- (001)Ge/GeO2 structure, Ge atom (bonded to 4 O at 1.73 to 1.75 Å; 1.5 Å into the amorphous GeO2 from the interface) in a stack: hybrid DFT (HSE06) (remark: one small model of the interface) intrinsic-atomic-orbital (IAO) charge of Ge (ground state) 1.67 e